Calculated properties

## reaction MoO2(acac)2* → MoO2(CH3C(O)CHC(CH2)O)(acac)* + H* on Mo(321) precovered with 7.8 O per nm², 1.67 nm² cell, acac: acetylacetonate
r2SCAN+rVV10//rev-vdW-DF2 results
remark: the same calculation in rev-vdW-DF2 missed its lab check on clean surfaces' barriers; the clean surface was searched harder than the layer; it binds differently on the clean surface
E_TS(covered) − E_TS(clean), both relative to the gas phase: 3.65 eV

## amorphous phase of In-Ga-Zn-O with 5:1:3 cation stoichiometry, O atom (bonded to 2 In and 2 Zn; 3.21 Å from the defect) at interstitial H (charge -1; as a hydroxyl; nearest metals Zn at 2.3 Å, Zn at 2.4 Å, In at 2.5 Å, Zn at 2.7 Å and Ga at 2.8 Å)
HSE06 on r2SCAN geometries results
remark: such values missed their lab check; a learned potential made the glass; the structure isn't a minimum in HSE06; it may ionize in a larger cell; metals trap two of the electrons, and in HSE06 such forms are almost never as stable as charge +1; includes a lasting rearrangement of the glass
¹⁷O quadrupole coupling C_Q (eQV_zz/h): -1.08 MHz

## dissociation of adsorbed Ni(CO)4 into adsorbed Ni(CO)3 and CO on Si-terminated NiSi2(111) with 5.2 preadsorbed H atoms per nm², simulation cell of 1.15 nm² in the surface plane
optB88-vdW//rev-vdW-DF2 results
remark: the same calculation in rev-vdW-DF2 missed its lab check on clean surfaces' barriers
E_TS(covered) − E_TS(clean), both relative to the gas phase: -0.04 eV

## amorphous In-Zn oxide (In:Zn = 5:1), O atom (bonded to 4 In; 3.07 Å from the defect) at an O vacancy holding one H (charge -1; as H on metal; the missing O was bonded to 4 In; nearest metals In at 1.7 Å, In at 2.4 Å, In at 2.4 Å, In at 2.8 Å and Zn at 3.4 Å)
HSE06 on r2SCAN geometries results
remark: such values missed their lab check; a learned potential made the glass; metals trap two of the electrons, and in HSE06 such forms are almost never as stable as charge +1
¹⁷O quadrupole coupling C_Q (eQV_zz/h): 3.16 MHz

## (2×2)-O_hcp/Ru(0001) at θ_O = 0.25, C atom (bonded to 3 H and C; one of 8 alike) of intact adsorbed Hf(NEt2)4, surface coverage 0.57 nm⁻²
r2SCAN ΔSCF on r2SCAN+rVV10 geometries results
remark: not checked against measurements; the hole is probably overscreened in this small cell; a charge-transfer final state, so the main line may lie higher
core-level C 1s binding-energy shift (relative to C bonded to 3 H and C in gaseous Hf(NEt2)4, after adding the adsorbate-free surface's work function): 0.14 eV
final-state (screening) part of the C 1s shift (relative to C bonded to 3 H and C in gaseous Hf(NEt2)4, after adding the adsorbate-free surface's work function): -1.05 eV

## reaction Ti(CH3)(Cp)* → Ti(Cp)* + CH3* on Si/Ti-terminated C54-TiSi2(131) (axes a < b < c)
rev-vdW-DF2 results
titanium-carbon distance in the activated complex (bond being broken): 3.96 Å
absolute value of the transition-state imaginary frequency, frozen slab: 21 cm^-1
net Bader charge on the adsorbate in the activated complex: 0.15 e
ZPVE correction to the forward barrier height: -0.03 eV

## Ti diffusion along the Σ3 (112)[1-10] symmetric tilt grain boundary in bcc W
r2SCAN results
remark: this method missed its lab check
ΔE for moving the solute from its most stable bulk W site to the segregation site (negative = downhill): 0.14 eV

## amorphous ternary oxide containing indium and gallium in a mole ratio of 1 to 5, O atom (of a hydroxyl; neighbours Ga at 1.96 Å (which has 5 O), In at 2.13 Å (6 O); H at 0.989 Å; 0.99 Å from the defect) at interstitial H (charge +1; as a hydroxyl; nearest metals Ga at 2.5 Å, Ga at 2.6 Å, In at 2.7 Å, Ga at 3.2 Å and Ga at 3.4 Å)
LAK ΔSCF on r2SCAN geometries results
remark: a learned potential made the glass; includes a lasting rearrangement of the glass; without the cell's charged background, about 0.2 eV higher per unit of positive charge
oxygen 1s core-level binding energy minus its mean value in the film without defects: 0.61 eV

## ceria (CeO2) (space group #225), gold substituting for cerium
G0W0 from r2SCAN + r2SCAN relaxation energies results
remark: spin-orbit coupling matters here, and is left out; less sure for a partly filled d or f shell; r2SCAN misplaces the host's 4f levels; the host's gap may be too narrow; a doubtful quasiparticle; not converged with the cell's size; not checked against measurements
(1+/1-) thermodynamic transition level above the valence band edge: 1.06 eV

## amorphous Si2N2O surface bearing 1.7 NH2 groups, 3.4 OH groups and 3.4 NH groups per square nanometer, etch step (*O)SiF3 + HF(g) + HF(g) → *OH + HF(g) + SiF4(g) (HF breaking the last Si-O back bond, with a second HF as the proton's relay; once the site has reacted with 2 HF; the site also has a dative bond to *NH2), at the Si initially bonded to F at 1.64, 1.64 and 1.67 Å, N at 1.75 Å and O at 1.77 Å, breaking its 1.77 Å bond, 1.18 nm² cell
r2SCAN+rVV10 results
remark: one patch of a glass that a learned potential made; one site of one small amorphous model; the reference surface relaxed to a lower form; the surface is metastable, as it has a lower form
calculated pre-reaction bandgap of the thin slab with surface states: 4.46 eV

## monoclinic HfO2, calcium-fluorine pair (Ca(Hf)–F(i)), net charge -3 e
r2SCAN results
Bader charge of one O atom 2.0 Å from the defect center: -1.27 e
Bader charge of one O atom 2.1 Å from the defect center: -1.27 e
Bader charge of one O atom 2.6 Å from the defect center: -1.35 e
Bader charge of one O atom 2.7 Å from the defect center: -1.28 e
Bader charge of one Hf atom 2.8 Å from the defect center: 2.64 e
O Bader charge averaged over 2 atoms located 3.0 Å from the center of the defect: -1.29 e

## cuprite (Cu2O), interstitial hydrogen, net spin moment: 0 μB for charge +1, 1 μB for charge 0, metastable defect configuration for charge +1
DD-r2SCAN results
remark: such values missed their lab check
vertical emission energy for recombination of a conduction band electron with the defect in charge state +1: 1.59 eV
vertical photoionization energy for electron emission from charge state 0: 1.82 eV
vertical emission energy for radiative hole capture at charge state 0: 0.32 eV
vertical hole photoionization energy of the defect in charge state +1: 0.55 eV

## HfO2/SiO2 on Si(110), O atom (bonded to 4 Hf at 2.15 to 2.27 Å; 2.5 Å from the defect's centre; 1.3 Å into the amorphous HfO2 from the SiO2/HfO2 interface nearest the channel's upper face) at an O vacancy (charge 0; 1.0 Å into the amorphous SiO2 from the SiO2/HfO2 interface nearest the channel's upper face) in a stack
PBEsol ΔSCF on HSE06 geometries results
remark: atoms' shifts narrowly missed their lab check; one small model of the interface
change in the same atom's O 1s binding energy on introducing the defect: 0.07 eV
initial-state contribution to the O 1s core-level shift relative to the same atom without the defect: 0.16 eV
final-state contribution to the O 1s core-level shift relative to the same atom without the defect: -0.09 eV

## tetragonal HfO2:Sr,Mo (P42/nmc, 3.12% Sr and 3.12% Mo relative to all cations), 0 GPa, Hf30SrMoO64 quasirandom supercell, single configuration
LDA results
remark: the same calculation in r2SCAN+rVV10 missed its lab check; the tetragonal cell is distorted, and is tetragonal only on average
energy relative to the polar orthorhombic Pca2_1 phase: 35.3 meV per formula unit

## Ir(111) clean surface, reaction Ru(EtCp)2 → C14H17Ru* + H* (dissociative adsorption), 1.02 nm² slab cell
transition-state theory on rev-vdW-DF2//r2SCAN+rVV10 results
remark: r2SCAN+rVV10 missed its lab check on barriers; a lower path may exist; other bonds change too
log10(k/s⁻¹) from the adsorbed state at 100 °C: 2.4
log10(k/s⁻¹) from the adsorbed state at 200 °C: 4.5
log10(k/s⁻¹) from the adsorbed state at 300 °C: 5.9
log10(k/s⁻¹) from the adsorbed state at 400 °C: 6.9

## amorphous phase of In-Ga-Zn-O with 3:2:1 cation stoichiometry, O atom (bonded to 2 In and 1 Ga; 2.88 Å from the defect) at interstitial H (charge -1; as H on metal; nearest metals Zn at 1.8 Å, In at 1.9 Å, Ga at 2.6 Å, Ga at 3.0 Å and In at 3.0 Å)
r2SCAN results
remark: such values missed their lab check; a learned potential made the glass; usually not the lowest form at this charge
¹⁷O quadrupole coupling C_Q (eQV_zz/h): 4.88 MHz
η (EFG): 0.41

## (111)-oriented silicon in which every top surface atom carries one H atom, etch step (*Si)3Si(OCH3) + H2O(g) → (*Si)2Si(OCH3)(OH) + *SiH (H2O breaking the Si-Si back bond), periodic slab with a lateral area of 1.15 nm²
HSE06-D3(BJ)//r2SCAN+rVV10 with a ωB97M-V cluster correction results
remark: not checked against measurements
adsorption energy of the pre-reaction complex (negative if exothermic): -0.25 eV
reaction energy ΔE_r (product relative to isolated reactants): -0.12 eV

## ordered Hf0.5Zr0.5O2 (space group #7), hydrogen-hydrogen pair (H(i)–H(i)), polar o-phase, Hf/Zr on alternating (001) planes, q = -2, defect point group C1
HSE06 at r2SCAN's lattice results
smallest bond length r(H–Zr) at the defect centre (96-site cell, one-point Brillouin-zone sampling): 1.906 Å
length of the H-Zr bond (the defect's 2nd shortest) calculated with one k-point in a cell of 96 lattice sites: 1.940 Å

## transition state for diffusion of H into the N-terminated ε-TaN(10-11) surface, the weakest-bound atom of a 9.5 H atoms/nm² adlayer (8 per cell), others kept on the surface, between its most stable site within 2.15 Å below the surface and that 2.15–4.3 Å deep
rev-vdW-DF2 results
vertical offset of H above the highest atoms of the clean substrate: -2.36 Å
r(H–nearest N): 1.09 Å
shortest distance from this hydrogen atom to another hydrogen atom of the layer: 2.78 Å
Bader effective charge of H: 0.27 e

## Si3N4 on the polar faces of Al0.25Ga0.75N, N atom (bonded to 3 Si at 1.66 to 1.76 Å; 5.3 Å from the defect's centre; 5.4 Å into the amorphous Si3N4 from the interface at the metal face (0001) of Al0.25Ga0.75N) at an N vacancy (charge 0; spin moment 1 μB; 3.7 Å into the amorphous Si3N4 from the interface at the N face (000-1) of Al0.25Ga0.75N) in a stack
r2SCAN ΔSCF on HSE06 geometries results
remark: atoms' shifts narrowly missed their lab check; one small model of the interface; the mean of any spin-split line; the carrier is trapped on other atoms nearby; includes this model's interface dipole
N 1s XPS peak shift towards higher binding energy from the mean peak position inside defect-free Al0.25Ga0.75N: 0.53 eV

## amorphous ternary oxide containing gallium and zinc in a mole ratio of 1 to 1, Ga atom (bonded to 4 O; 3.55 Å from the defect) at an O vacancy holding one H (charge -1; as H on metal; the missing O was bonded to 2 Ga and 1 Zn; nearest metals Ga at 1.7 Å, Ga at 2.0 Å, Zn at 2.2 Å, Ga at 3.6 Å and Ga at 3.6 Å)
r2SCAN results
remark: such values missed their lab check; a learned potential made the glass; metals trap two of the electrons
C_Q(⁷¹Ga): -21.7 MHz
η (EFG): 0.48

## the gas-phase protolysis W(OH)2Cl4 + H2O → W(OH)3Cl3 + HCl
r2SCAN-D4//ωB97X-D3(BJ) results
remark: the same calculation in ωB97M-V missed its lab check on transition metals' reaction enthalpies
H(products) − H(reactants) at 298 K: -8.2 kJ/mol

## hydroxylated hexagonal La2O3(0001) (10.0 OH/nm²), C atom (in C7H12HfNO; bonded to 3 H and N; one of 2 alike) of the adsorbed product of the step O-Hf(C5H5)(NMe2)2* + H2O → O-Hf(C5H5)(NMe2)(OH)* + HNMe2 (earlier: HfCp(NMe2)3 binds at O-H and loses NMe2 as HNMe2), surface coverage 0.83 nm⁻²
r2SCAN ΔSCF on r2SCAN+rVV10 geometries results
remark: its lab check passed, but had no case like this; one of several forms of this termination; the surface is metastable, as it has a lower form; the product may have lower forms; a little less sure, as it converged slowly
E_B(C 1s) (adsorbate-free surface E_vac = 0, calibrated to one experimental line): 289.26 eV

## PtSi (space group #62), interstitial chlorine, forcing a single Pt atom off its regular site
RPBE + defect scattering theory results
remark: not checked against measurements; the crystal distorts easily, so it may depend on the cell; less reliable, as a host atom has left its site; may depend on the cell's size
direction-averaged residual resistivity per atomic percent in the dilute limit: 68.2 μΩ cm per at.%

## organosilicate glass (SiCOH) with CH2 as a quarter of its bridges (modelled as Si32C16O48H32), reaction Si-C + CH3OH → Si-OCH3 + H-C of one molecule with one Si-C bond, at one 1.86 Å bond picked for a low transition state, with the attacked Si bonded to 3 O and 1 C, and the leaving C to 2 H and 2 Si at angles of 108°, 111° and 114° to the bond
rev-vdW-DF2 on r2SCAN+rVV10 geometries results
remark: not checked against measurements; the glass is a bond-switching model
energy of the pre-reaction complex relative to the gas-phase molecule and the bare glass: -0.39 eV

## β-Si3N4(0001) surface with 6.0 NH2/nm² and 6.0 NH/nm², reaction N-H* + MnCp2 → N-Mn(C5H5)* + CpH (first ligand exchange), 1.50 nm² slab cell
ωB97M-V//r2SCAN+rVV10 results
remark: r2SCAN+rVV10 missed its lab check on barriers
energy barrier measured from the adsorbed state: 1.45 eV
apparent barrier referenced to separated reactants: 0.58 eV
reverse barrier from the adsorbed products: 0.50 eV
overall activation energy, largest rise from any state to a later one, with desorption included: 1.45 eV

## amorphous Ga2O3, O atom (bonded to 3 Ga; 2.73 Å from the defect) at an O vacancy holding two H (charge 0; as two H on metals; the missing O was bonded to 3 Ga; nearest metals Ga at 1.7 Å, Ga at 2.1 Å, Ga at 2.9 Å, Ga at 3.2 Å and Ga at 3.5 Å)
r2SCAN results
remark: not checked against measurements; a learned potential made the glass; with the core hole its sign may differ
O 1s BE shift (initial state only) vs. mean O BE of the defect-free film: 0.27 eV
initial-state contribution to the O 1s binding energy shift, referenced to the same atom with no defect present: 0.35 eV

## single Co-for-N substitution in the top atomic plane of a TiN(100) slab, off-site relaxation of Co
RPBE on rescaled rev-vdW-DF2 geometries results
remark: the same calculation in rev-vdW-DF2 missed its lab check on pure metals; a lower state may have been missed; reference state: a lower magnetic state may have been missed
energy of the impurity at this site relative to the same kind of site 4.3 Å deep (negative means more stable here): -1.61 eV

## aqueous [La(C6H4O2)2(H2O)5]⁻, distorted capped square antiprismatic, singlet, ligand bound by 4 phenolic O; ligand, in any protonation state: catecholate
ωB97M-V/SMD//B3LYP-D4 with no outer waters results
lowest Wiberg bond order from La to the ligand's phenolic O: 0.31
highest Wiberg bond order from La to the ligand's phenolic O: 0.38
minimum lanthanum–water Wiberg bond index: 0.17
max Wiberg BO for La–aqua bonds: 0.21

## interstitial O near the interface of SiO2 on the polar faces of 4H-SiC, d = 4.6 Å into 4H-SiC, interface 1, 4H-SiC (0001) (Si face)/SiO2, q = 0: bonded to 1 C + 1 Si, q = -2: bonded to 3 Si
TASK results
remark: one site in one model; a charge may be bound only by the small cell; the same calculation in HSE06 missed its lab check
U_eff = E(q+1) + E(q−1) − 2E(q) at q = -1: -1.36 eV

## R-type MoSi2N4 bilayer with AbBcBbA BcCaCcB stacking, at 2 GPa vertical pressure, sites listed from the bottom up, capitals for anions
r2SCAN+rVV10 results
remark: not checked against measurements
perpendicular distance between facing atomic planes of neighbouring layers: 2.842 Å
ΔV (top vacuum − bottom vacuum): 186.6 mV
interlayer shear mode of rigid layers: 22.7 cm^-1
interlayer breathing frequency ω_LB in the rigid-layer model: 43.9 cm^-1
ΔV (electrostatic potential averaged over atomic sites, top layer − bottom layer): 182.2 mV
interlayer electron transfer (bottom to top): -4.03 ×10¹² cm⁻²

## wurtzite GaN, manganese-vacancy pair (Mn(Ga)–Vac(N)), charge +1, spin 2, about Cs symmetry, nucleus: N with 1 Mn at 1.93 Å and 3 Ga at 1.98 Å, 1.93 Å from the atom with the most spin
HSE06 results
¹⁴N A-tensor eigenvalue of smallest magnitude: -1.50 MHz
intermediate-magnitude principal value of the ¹⁴N hyperfine tensor: -1.62 MHz
¹⁴N hyperfine A-tensor eigenvalue with the largest absolute value: -6.96 MHz
core contribution to A_iso(¹⁴N): 1.41 MHz